Simulation summary

compound, space group, case, functional, result
Pt2NCl, P42, +0.5% biaxial strain in the (001) plane, DFT-PBE, volume per atom 21 Å^3/atom
Mg2PCl, R3m, "+2.4% biaxial strain in the (0001) plane, other dimensions held", DFT-PBE, average nearest-neighbour interatomic distance 2.506 angstrom; shortest P nearest-neighbour distance 2.397 angstrom; first-shell P bond distance (max.) 2.526 angstrom
Ru2SrAs2, I4/mmm, -, DFT-PBE, volume per atom 20 Å^3/atom
bismuth(III) telluride (Bi2Te3), -, two-dimensional crystal, hybrid DFT (HSE06), calculated minimum direct band gap 1.847 eV